HSE06 on r²SCAN geometries run on a-InGaZnO4, O atom (bonded to 3 In and 1 Zn; 3.47 Å from the defect) at an O vacancy (charge 0; the missing O was bonded to 2 In and 2 Zn; nearest metals In at 1.7 Å, Zn at 1.8 Å, In at 2.4 Å, Ga at 3.0 Å and Zn at 3.5 Å) (remark: such values missed their lab check; a learned potential made the glass; includes a lasting rearrangement of the glass) finished: NQCC C_Q for ¹⁷O = 1.63 MHz
r²SCAN + dilute-defect thermodynamics run on CaSi2 (R-3m), interstitial Si, in an open site, not as a dumbbell, lowest such form found (remark: not checked against measurements) finished: apparent activation energy of defect formation at 300 °C in the perfectly stoichiometric compound = 2.43 eV, effective defect formation energy E_f,eff from the local Arrhenius slope of concentration at 300 °C, off-stoichiometric with 0.2 at.% excess Ca = 3.41 eV, effective defect formation energy E_f,eff from the local Arrhenius slope of concentration at 300 °C, off-stoichiometric with 0.2 at.% excess Si = 1.93 eV
r²SCAN on r²SCAN+rVV10 geometries run on B-doped silica glass with B/Si = 4/15 (simulated as Si30B8O72), reaction Si-O + HF → Si-F + H-O of one molecule with one Si-O bond, representative scissile bond of 1.63 Å, attacked Si center 4-fold coordinated by O, departing O 2-fold by Si with a bond angle of 126° (remark: not checked against measurements; the glass is a bond-switching model) finished: encounter complex energy relative to the infinitely separated molecule and glass = -0.25 eV
PBEsol ΔSCF on r²SCAN+rVV10 geometries run on trimethylsilylated α-cristobalite SiO2(101) (2.4 OSiMe3/nm², 2.4 OH/nm²), C atom (in CHF2; bonded to H and 2 F, and to C of the surface) of reacted CF2 (turned into CHF2 (with H from the slab, on C)), 0.61 nm⁻² coverage (remark: its lab check passed, but had no case like this; one of several forms of this termination; other products may be lower) finished: binding energy E_b of the carbon 1s level with respect to the vacuum level of the surface without adsorbates (calibrated to one measured line) = 294.75 eV
ωB97M-V/SMD//B3LYP-D4 with 12 explicit outer waters run on [Ti(C6H4NO2)(OH)3(H2O)](aq), octahedral, singlet, ligand bound by 1 carboxyl O and 1 ring N; ligand, in any protonation state: picolinate finished: combined IAO charge of all outer-sphere H2O molecules = 0.08 e
RPBE ΔSCF on r²SCAN+rVV10 geometries run on clean (110) surface of tungsten, surface W atom (bonded to H and 10 W; level with the adsorbate-free surface's top heavy atom; one of 2 alike) beside reacted SiH(NMe2)3 (split into C6H18N3Si (on W) and H (on W)), 0.88 nm⁻² coverage (remark: its lab check passed, but had no case like this; other products may be lower) finished: BE(W 4f7/2) relative to the Fermi edge with single-line experimental calibration = 31.15 eV, W 4f7/2 binding energy shift relative to the substrate peak = -0.24 eV
r²SCAN+rVV10//rev-vdW-DF2 run on NH3* on Ru(0001) at an EtCp precoverage of 1.3 nm⁻², cell cross-section 1.59 nm^2 (remark: the same calculation in rev-vdW-DF2 missed its lab check on clean surfaces; the clean surface's cell may differ in width) finished: change in adsorption energy relative to the clean surface (positive = weaker binding) = 0.21 eV
r2SCAN run on amorphous multicomponent oxide with In, Ga and Zn cations in a mole ratio of 4:1:1, O atom (bonded to 2 In and 1 Ga at 1.81 to 2.15 Å), non-defective cell, melt-quench realization 2 (remark: such values missed their lab check; a learned potential made the glass) finished: NQCC C_Q for ¹⁷O = 5.83 MHz, quadrupolar asymmetry = 0.74
r2SCAN run on beta-SiC, defect pair of the C vacancy and a B-on-C substitution (V(C)–B(C)), in the lowest-lying minimum on its diffusion path (remark: not checked against measurements) finished: algebraically smallest eigenvalue of P_ij, the elastic dipole tensor, in the +1 charge state with E_F at the valence-band edge (positive if the crystal expands) = 3.7 eV, middle of the three eigenvalues of the elastic dipole P, charge state q = +1, Fermi level pinned at the VBM, P > 0 for expansion = 6.5 eV, largest principal value of the elastic dipole tensor in charge state +1 with the Fermi level at the VBM (positive for lattice expansion) = 8.4 eV
r²SCAN + Boltzmann transport run on Si-terminated CrB-type LuSi(110) with a flat, clean surface, cut with its top layer 0.60 Å above the next (Si) layer, primitive surface cell (remark: this method missed its lab check on pure metals) finished: surface diffuseness 1 − p (0 = fully specular) = 0.639, thickness-normalized surface resistivity contribution, Δρ·t per surface, thick film, current-direction average = 17.90 μΩ cm nm, resistivity increase due to surface scattering times film thickness, per surface, for thick films carrying current along [001] = 1.47 μΩ cm nm, resistivity increase due to surface scattering times film thickness, per surface, for thick films carrying current along [1-10] = 34.34 μΩ cm nm, non-specularity 1 − p of electron scattering, unrelaxed geometry (0 if specular) = 0.640, surface-scattering contribution to the resistivity–thickness product per surface, thick-film limit, for fully diffuse scattering (p = 0) = 28.00 μΩ cm nm
B3LYP-D4/C-PCM run on first transition state in the aqueous cleavage of the Si-Si bond of Si(SiH3)3-SiH3 (a cluster model of silicon) by F⁻, 3 further explicit waters, etchant at 1 mol/L, direct path with no adduct; at this point: Si-F forms and Si-Si breaks finished: Si–Si distance to the leaving group = 3.207 Å, imaginary-mode frequency ν_i (magnitude) = 71 cm^-1, incipient Si–F bond length = 1.663 Å, entering group–reaction centre–leaving group angle = 78 degrees
r²SCAN+rVV10//rev-vdW-DF2 run on surface reaction CHC_ads → CH_ads + C_ads at the Si-terminated (111) surface of CoSi2 (remark: the same calculation in rev-vdW-DF2 missed its lab check) finished: transition-state energy relative to the adsorbed reactant = 1.98 eV
r2SCAN run on LiTaO3 (R3c), structure type LiNbO3, tensile axis ∥ [10-1-1], other σ_ij = 0 finished: lateral strain normal to both the tensile axis and [-12-10] at 1% elongation = -0.3 %, lateral strain normal to both the tensile axis and [-12-10] at 2.5% elongation = -0.6 %, lateral strain normal to both the tensile axis and [-12-10] at 5% elongation = -1.1 %, lateral strain normal to both the tensile axis and [-12-10] at 6.2% elongation = -1.3 %, lateral strain normal to both the tensile axis and [-12-10] at 7.5% elongation = -1.5 %, lateral strain normal to both the tensile axis and [-12-10] at 8.8% elongation = -1.7 %
r²SCAN+rVV10//rev-vdW-DF2 run on *CH2C(CH2)NH → *CH2C(CH2)N + *H over Cu(111) (remark: the same calculation in rev-vdW-DF2 missed its lab check) finished: transition-state energy relative to the adsorbed reactant = 1.69 eV
a mean-field microkinetic model on rev-vdW-DF2 (worse than guessing on published processes) run on NiSi growth by thermal ALD from the tetramethylethylenediamine complex Ni(tmeda)Cl2 followed by SiH3Cl on a NiSi(111) surface terminated by both Ni and Si, doses: 10 Pa for 2 s then 100 Pa for 10 s, with 5 s purges, tmeda: tetramethylethylenediamine (remark: this model missed its lab check; growth from the precursor alone may be false; the model has no sink for the precursor's carbon, so any that stays limits growth; some by-products' volatility is assumed; self-limited growth, off the film's composition; the cycles swing, perhaps falsely, and their mean is taken) finished: net growth per cycle (GPC) of Ni at 200 °C = 0.27 atoms/nm², net growth per cycle (GPC) of Si at 200 °C = 0.10 atoms/nm²
PBEsol ΔSCF on r²SCAN+rVV10 geometries run on clean (110) surface of molybdenum, C atom (bonded to H, 2 C and Co; one of 5 alike) of intact adsorbed CoCp2, 0.89 nm⁻² coverage (remark: not checked against measurements; partly dissociated, with a bond stretched by over 18%) finished: XPS chemical shift of C 1s vs. C bonded to 4 H in CH4(g) (adsorbate-free surface work function added) = -1.65 eV
optB88-vdW//r²SCAN+rVV10 run on TiN(100) (clean surface), (2,4-dimethylpentadienyl)(ethylcyclopentadienyl)ruthenium adsorbed on a full inhibitor layer of butanethiol (bound by BuSH → C4H9S* + ½ H2; 5.6 per nm²), simulation cell cross-section 1.78 nm² (remark: not checked against measurements; the reference layer relaxed to a lower form) finished: E_ads of the molecule (negative = bound) = -0.62 eV
RPBE//PBE0-D3(BJ) run on the gas-phase reaction Sc(acac)3 → Sc(acac)2(CH3) + CH3C(O)CHCO, acac: acetylacetonate (remark: not checked against measurements) finished: ΔH_r(T = 298 K) = 270.8 kJ/mol
ωB97M-V/SMD//B3LYP-D4 run on intermediate in the aqueous cleavage of the Si-O bond of Si(CH2SiH3)(OH)2-OSiH3 (a cluster model of a low-k film or a silane's monolayer) by water, 3 further explicit waters, in pure water, associative path; at this point: adduct finished: Si-O Wiberg bond order (bond to the leaving group) = 0.54, q_IAO(central Si) = 1.76 e, IAO charge q(O) of the leaving atom = -1.04 e
HSE06 ΔSCF on r²SCAN geometries run on In-Ga-O in the amorphous phase (In:Ga at. ratio 1:1), O atom (of a hydroxyl; neighbours In at 2.18 Å (which has 6 O), In at 2.19 Å (6 O); H at 0.981 Å; 0.98 Å from the defect) at interstitial H (charge +1; as a hydroxyl; nearest metals In at 2.7 Å, In at 2.7 Å, In at 2.7 Å, Ga at 3.0 Å and In at 3.3 Å) (remark: a learned potential made the glass; without the cell's charged background, about 0.2 eV higher per unit of positive charge) finished: O 1s XPS binding energy shift vs. the mean over O atoms in the defect-free film = 0.78 eV
a collision-limit estimate on PBE0-D3(BJ) run on gas-phase reaction PH2Cl → PH2 + Cl (remark: not checked against measurements) finished: maximum possible log10 k∞ at 200 °C, k∞ in s⁻¹ = -19.6, maximum possible log10 k∞ at 300 °C, k∞ in s⁻¹ = -13.3, maximum possible log10 k∞ at 400 °C, k∞ in s⁻¹ = -8.9
optB88-vdW on rev-vdW-DF2 geometries run on adsorbate-free Cu2O(111), ordered monolayer of the carboxylic acid C9H18O2 (R-COOH → RCOO* + H*, R = octyl, H* on a surface anion), grafting density 3.23 molecules/nm², 1 per simulation cell (remark: not checked against measurements; a non-stoichiometric surface may be more stable; protons moved, so the layer isn't quite the equation's product; includes a rearrangement of the surface) finished: SAM formation energy per molecule vs the unfunctionalized surface and gas-phase precursor (negative if exothermic) = -2.42 eV
RPBE run on Rh (Fm-3m), substitutional F (F(Rh)) (remark: not checked against measurements) finished: formation energy above that of the most favorable F site = 0.00 eV
DD-r²SCAN run on zinc-blende Si0.5Ge0.5 (F-43m), Ge vacancy (V(Ge)), ordered-alloy cell, N↑ − N↓ equivalent to 1 μB with defect charge -1 and 2 μB with defect charge -2 (remark: the same atoms are lower as another defect; the spin is unsure; such barriers missed their lab check, and real ones can be far lower) finished: classical barrier to electron trapping by the defect in charge state -1, from configuration-coordinate curves = 0.04 eV, Marcus electron-capture barrier, q = -1 = 0.04 eV, Marcus hole-capture barrier, q = -2 = 0.58 eV